compound, space group, system, method, remark, result
amorphous In-Ga-Zn-O (In:Ga:Zn = 2:1:1), -, "In atom (bonded to 6 O; 3.62 Å from the defect) at an O vacancy with one H 2.2 Å away (charge -1; as H on metal; the missing O was bonded to 1 In and 2 Ga; the metals nearest to the vacant site are Ga at 1.0 Å, Ga at 1.8 Å, In at 2.7 Å, In at 3.0 Å and Zn at 3.4 Å)", HSE06 on r2SCAN geometries, "such values missed their lab check, which had only other elements; a learned potential made the glass; metals trap two of the electrons, and in HSE06 such forms are almost never as stable as charge +1", C_Q (e²qQ/h) of ¹¹⁵In -204 MHz
"AlN(10-10), with one NH2 on each top Al and one H on each top N", -, "band of the antisymmetric Al-N stretch of NH bonded to three Al (2 modes per cell) at the reacting site after the step N-H* + N-Hf(NH2)3* → (N)2Hf(NH2)2* + NH3 (earlier: HfCl4 binds at N-H and loses Cl as HCl, then NH3 replaces the grafted group's Cl with NH2, releasing HCl (three times)), 0.9 nm² cell", PBEsol, "the product may have lower forms; less sure, as it couples to atoms that were held", harmonic band position averaged over modes with intensities as weights 673 cm^-1
the reaction SiCl2F* → SiClF* + Cl* on Si-terminated ZrSi2(021) (axes c < a < b), -, -, rev-vdW-DF2, not checked against measurements, "reaction energy relative to isolated adsorbed species, without coadsorbate interactions -0.65 eV"
α-Al2O3, R-3c, "Er on Al's site, neutral", PBEsol (partly with r2SCAN force constants) + T-matrix, not checked against measurements, lowest phonon scattering resonance frequency (sharp or broad) from phase-shift analysis 2.9 THz
β-trisilicon tetranitride, P6_3/m, "Ge–Hf defect pair (Ge_{Si}–Hf_{Si}), μ_tot(q = -1) = 1 μB, μ_tot(q = -2) = 0 μB, q = -1 in a metastable atomic configuration", DD-r2SCAN, it has rearranged away from the named sites; one charge is never the lowest (negative U); such values missed their lab check, "lattice relaxation energy in charge state -1, starting from the relaxed structure of charge state -2 1.57 eV; lattice relaxation energy in charge state -2, starting from the relaxed structure of charge state -1 1.40 eV"
"rearranged configuration of clean monoclinic ZrO2(001) after F-for-O substitution (5.6 O nm⁻², 2 F per O)", -, "removal of one surface atom as ZrF4(g), A = 1.07 nm² per surface cell", r2SCAN+rVV10, not checked against measurements; an upper bound, "E_removal (easiest site found, any ligands from the surface) 4.68 eV"
elementary step NH2NH* + * → NH2N* + H* on Pt(111), -, -, harmonic transition-state theory on r2SCAN+rVV10//rev-vdW-DF2, the same calculation in rev-vdW-DF2 missed its lab check on barriers, "decadic logarithm of the forward rate coefficient in s⁻¹ at 200 °C 0.7; decadic logarithm of the forward rate coefficient in s⁻¹ at 300 °C 3.0; decadic logarithm of the forward rate coefficient in s⁻¹ at 400 °C 4.6; lg(k_rev/s⁻¹) at 300 °C, site-normalised, unit coverages 1.2"
Si3N4/Al0.25Ga0.75N (polar faces), -, Al atom (bonded to 3 N at 1.87 to 1.88 Å and 1 Se at 2.38 Å; bonded to the added Se; 1.0 Å into the Al0.25Ga0.75N from the interface at the metal face (0001) of Al0.25Ga0.75N) at an N dangling bond (backed by two Si and one Al) with Se in place of the N (charge 0; 1.4 Å into the amorphous Si3N4 from the interface at the metal face (0001) of Al0.25Ga0.75N) in a stack, HSE06, one small model of the interface, IAO atomic charge of aluminum in the electronic ground state 0.95 e
"initially bare W(110), then modified (added H: 4.7 per nm²)", -, "recoil ejection of W from the surface, kick along the outward normal to the W atom, which has 10 W-W and 2 W-H bonds to the surface and lies 1.11 Å below the highest atom, 0.85 nm² cell at 0 K, one trajectory after a recoil of 11.54 eV", r2SCAN molecular dynamics, -, restoring force on W at 16.19 fs 3.51 eV/Å; restoring force on W at 31.59 fs 3.23 eV/Å; restoring force on W at 49.19 fs 3.69 eV/Å; restoring force on W at 68.99 fs 3.72 eV/Å; restoring force on W at 93.19 fs 2.91 eV/Å; restoring force on W at 123.84 fs 1.99 eV/Å
"O interstitial defect in amorphous InGaZnO4, cooling rate = 270 K/ps", -, "charge -2, as an oxide ion, with O bonded to Ga at 2.03 Å, Zn at 2.04 Å, In at 2.12 Å, In at 2.14 Å", r2SCAN, a learned potential made the glass, "ω_max of the defect (harmonic, host fixed) 567 cm^-1; q_Bader of that O -1.30 e"
"clean α-quartz SiO2(0001), its surface capped by siloxane (Si-O-Si) bridges", -, "band of the rock of CH3 bonded to C (mixed with the C-C stretch of CH3 bonded to C; the higher in wavenumber of 2 such; 4 modes per cell) at the reacting site after the step Hf(NEtMe)4 → Hf(NEtMe)3* + NEtMe*, A_cell = 1.4 nm²", r2SCAN+rVV10, the product may have lower forms, assigned motion's contribution to the vibrational band 34 %
WSi2, I4/mmm, "Fe migration by the vacancy mechanism, on W's site, paired with a vacancy of W", optB86b-vdW on r2SCAN geometries, the same calculation in r2SCAN missed its lab check; may not be converged with the cell's size; an upper bound, activation energy for diffusion with a frozen-in vacancy concentration 6.36 eV
breaking of the Hf-O bond of HfF3-OSi(OH)3 by water in aqueous solution (a model cluster for hafnium silicate), -, "hydrolysis in pure H₂O, 3 explicit waters in addition to the reactants", B3LYP-D4/C-PCM, "this method missed its lab check; the metal has fewer neighbors than in many solids, so may react far more easily than its film; the metal may hold too few waters; ωB97M-V's barriers on metals are below measured ones; forms with a further bridge, which can be much lower, were left out", G(top) − G(bottom) at 25 °C for the two points that set the ωB97M-V barrier 73.6 kJ/mol
gaseous Co(NH2)(iPr-amd), -, "name: amido(N,N'-diisopropylacetamidinato)cobalt", binary-encounter-Bethe (BEB) theory on G0W0 levels//ωB97X-D3(BJ), not checked against measurements, total EI cross section (50 eV) 31.1 Å²; total EI cross section (70 eV) 33.4 Å²; total EI cross section (100 eV) 33.0 Å²; total EI cross section (200 eV) 27.1 Å²; total EI cross section (500 eV) 16.4 Å²; total EI cross section (1000 eV) 10.1 Å²
(CH3)2NNH2(a) → N(CH3)2(a) + NH2(a) on Mo(110) precovered with 1.7 × 10¹⁴ C6H6/cm², -, lateral cell area: 1.75 nm², harmonic transition-state theory on RPBE//rev-vdW-DF2, "any barrier to entering the layer is left out; may be too fast, as any rise to the separated fragments isn't counted", "log10(sr) at 300 °C, with sr the reactive sticking coefficient without blocking by the layer -6.5"
amorphous In-Ga-Zn-O (In:Ga:Zn = 3:1:1), -, "O atom (bonded to 3 In; 2.44 Å from the defect) at interstitial H (charge -1; as H on metal; nearest metals Zn at 1.6 Å, In at 1.9 Å, In at 2.3 Å, Zn at 3.0 Å and Zn at 3.5 Å)", r2SCAN, "not checked against measurements; a learned potential made the glass; usually not the lowest form at this charge; without the cell's charged background, about 0.2 eV higher per unit of positive charge; with the core hole its sign may differ", "initial-state oxygen 1s core-electron binding energy minus its mean value in the film without defects -0.68 eV; O 1s binding energy shift in the initial-state approximation, relative to the same atom without the defect -0.28 eV"
amorphous In-Ga-Zn oxide (In:Ga:Zn = 4:1:1), -, "In atom (bonded to 5 O and 1 H; to 6 O without the defect; 1.98 Å from the defect) at interstitial H (charge -1; as H on metal; nearest metals Ga at 1.6 Å, In at 2.0 Å, In at 3.1 Å, In at 3.3 Å and In at 3.4 Å)", LAK on r2SCAN geometries, "such values missed their lab check, which had only other elements; a learned potential made the glass; usually not the lowest form at this charge; includes a lasting rearrangement of the glass", C_Q (e²qQ/h) of ¹¹⁵In 203 MHz
amorphous In-Ga-Zn-O (In:Ga:Zn = 2:1:3), -, "O atom (bonded to 1 In, 1 Ga and 2 Zn at 1.91 to 2.17 Å), no defects, quench #3", LAK on r2SCAN geometries, "such values missed their lab check; a learned potential made the glass; the sign means little, as η is near 1", ¹⁷O quadrupole coupling C_Q (eQV_zz/h) -2.45 MHz
hexagonal lanthanum sesquioxide, P-3m1, "substitutional Hf on the La site, μ_tot(q = 0) = 1 μB, μ_tot(q = -1) = 0 μB, q = 0 in a metastable atomic configuration", r2SCAN, one charge is never the lowest (negative U); such energies were too low in their lab check, optical ionization energy (vertical) for electron detrapping from charge -1 0.82 eV
amorphous gallium-zinc oxide (1:2 Ga:Zn), -, "O atom (bonded to 5 Zn; to 4 Zn without the defect; 3.20 Å from the defect) at interstitial H (charge +1; as a hydroxyl; nearest metals Zn at 2.4 Å, Zn at 2.5 Å, Ga at 2.6 Å, Zn at 2.7 Å and Ga at 3.4 Å)", HSE06 on r2SCAN geometries, such values missed their lab check; a learned potential made the glass; includes a lasting rearrangement of the glass, ¹⁷O quadrupole coupling C_Q (eQV_zz/h) 1.76 MHz
0.25 ML O(fcc)/Ir(111)-(2×2), -, "O atom (bonded to C, and to 2 Ir of the surface) of intact adsorbed HCHO, adsorption density 0.98 nm⁻²", PBEsol ΔSCF on r2SCAN+rVV10 geometries, "at best metastable, as a reacted form is lower", "EB(O 1s) (EF = 0, calibrated to one experimental line) 530.77 eV"
Ni2Al3, P-3m1, "Ca diffusion via vacancies, occupying the Al lattice site, associated with a missing Al atom", RPBE on r2SCAN geometries, the same calculation in r2SCAN missed its lab check, activation energy for diffusion with a frozen-in vacancy concentration 0.51 eV
"zinc-blende ZnS(110), with one H2S for each top Zn, a third of them split into SH and H", -, "F atom (in F5W; bonded to W; F-W 1.88 Å) of the adsorbed product of the step S-H* + WF6 → S-WF5* + HF, coverage 0.82 per nm²", HSE06 ΔSCF on r2SCAN+rVV10 geometries, "not checked against measurements; the surface is metastable, as it has a lower form; the product may have lower forms; less sure, as electrons probably drifted into a level that the hole pulls down", F 1s core-level shift (CLS) from the line of F bound to W in gas-phase WF6 -4.23 eV
Si2N2O, Cmc21, "Al on Si's site next to B on Si's site, charge +1, spin 3/2, about C1 symmetry, nucleus: N with 1 B at 1.59 Å, 1 Si at 1.78 Å and 1 Al at 1.89 Å, with the most spin", PBEsol on HSE06 geometries, -, isotropic ¹⁴N hfcc 5.92 MHz; axial part b of the ¹⁴N hyperfine interaction (A∥ = a_iso + 2b) 10.5 MHz; ¹⁴N NQCC 3.41 MHz; local spin population from Voronoi analysis 0.681 electrons
the gas-phase dissociation YH(NMe2)2⁺ → Y(NMe2)2⁺ + H, -, -, ωB97M-V//ωB97X-D3(BJ), not checked against measurements, ΔE of dissociation at 0 K 1.05 eV
titanium, P6_3/mmc, solute Pd atoms, optB86b-vdW on r2SCAN geometries, the same calculation in r2SCAN missed its lab check; this route is in doubt, "equilibrium activation energy for diffusion by the interstitial mechanism, relative to its most stable site 2.47 eV"
amorphous indium-zinc oxide (1:5 In:Zn), -, "O atom (bonded to 4 Zn; 3.58 Å from the defect) at an O vacancy holding one H (charge -1; as H on metal; the missing O was bonded to 4 Zn; nearest metals Zn at 1.7 Å, Zn at 1.8 Å, Zn at 1.9 Å, Zn at 2.1 Å and Zn at 3.2 Å)", LAK on r2SCAN geometries, "such values missed their lab check; a learned potential made the glass; it may ionize in a larger cell; metals trap two of the electrons, and in HSE06 such forms are almost never as stable as charge +1", ¹⁷O quadrupole coupling C_Q (eQV_zz/h) -1.70 MHz
ScAl, Pm-3m, "Cr diffusion via vacancies, Sc-substitutional, in a pair with V_Sc, rich limits at Δμi = 0 or zero vacancy formation energy, whichever is reached first, without other compounds", r2SCAN, "this method missed its lab check; the whole cell distorts, so it may depend on the cell's size; an upper bound; diffusion in real samples may be far faster", "Ea for diffusion, equilibrium cv, Sc-rich 2.81 eV; Ea for diffusion, equilibrium cv, Al-rich 1.83 eV"
"reaction in water in which HF, acting with H3PO4, cleaves the Si–O bond of a Si(OSiH3)(OH)2-OSiH3 cluster used to model SiO2", -, "1 M pre-complexed etchant, +3 explicit H2O, associative route", r2SCAN-D4/SMD//B3LYP-D4, this method missed its lab check, "relative Gibbs energy of the post-reaction complex (25 °C, separated reactants as zero) 7.9 kJ/mol"
"GaN:Bi (P63mc, [Bi] = 1.2×10²¹ cm⁻³, 2.78% of N sites)", -, "neutral dopants arranged periodically, fixed undoped r2SCAN cell, without spin-orbit interaction", r2SCAN, not checked against measurements, "theoretical mean position of the lowest impurity band within the gap above E_VBM 0.92 eV; theoretical bottom of the lowest impurity band in the gap, above the valence band edge 0.64 eV; theoretical lowest gap impurity band, upper edge above the VBM 1.55 eV; electron filling of the lowest impurity band in the bandgap 100 %; Bi weight of the lowest impurity band in the band gap 34 %; weight on Bi neighbor sites of the lowest-lying impurity band in the gap 20 %"
a Si vacancy near the interface of Si2N2O on Si(001), -, "2.1 Å into the Si from interface 2, at a site bonded to 4 Si", HSE06, one site in one model, "total spin moment in charge state -1 1 μ_B; smallest Si-Si interatomic distance across the vacant site (charge state -1) 2.50 Å; largest Hirshfeld atomic magnetic moment, on Si, in charge state -1 0.34 μ_B"
"RhAl/Zn0.67Mg0.33O/RhAl stack in short circuit ((0001)-oriented wurtzite film, Al-terminated (001) electrodes)", -, "8 cation layers, ordered alloy with the minority cation in zigzag chains, CsCl-structure RhAl electrodes strained to the film's in-plane lattice, single domain", PBEsol on r2SCAN+rVV10 geometries, "the same calculation in r2SCAN+rVV10 missed its lab check; the electrode is strained by up to 5.8%; an interface reacted; a band edge is near the Fermi level in r2SCAN+rVV10, so carriers may spill into the film; includes any change in the interface's bonding", n-type SBH difference between polarization states (away from minus toward the electrode) -0.52 eV